crystal, system, theory, normal kinetic energy of the P atom at 65.72 fs [eV], normal kinetic energy of the P atom at 77.92 fs [eV], normal kinetic energy of the P atom at 96.17 fs [eV], normal kinetic energy of the P atom at 115.81 fs [eV], normal kinetic energy of the P atom at 135.89 fs [eV]
bare (110)-oriented GaP surface, "recoil ejection of P from the surface, P sitting 2.13 Å below the top atom, 4-fold coordinated to substrate Ga, one run after a 11.29 eV kick straight out along the normal, lateral cell area 1.25 nm², 0 K", r2SCAN molecular dynamics, 2.43, 1.79, 1.10, 0.93, 0.89